DFT results

Within r²SCAN, Au$_3$Al$_2$ (space group Pnma) is found to have a volume of 17.4 Å³ per atom. Within BEEF-vdW, on RPBE's structures, niobium gallium carbide MAX phase(0001) surface (slab: large) is found to have an adsorption energy of H by BEEF-vdW of -1.04 eV. In$_7$OsV$_8$O$_{32}$ (space group C2/m) was studied in HSE06, where its formation energy equals -2.06 eV per atom. Within r²SCAN, Ti$_2$AlO (space group P6$_3$/mmc) is found to have a volume of 12.8 Å³ per atom.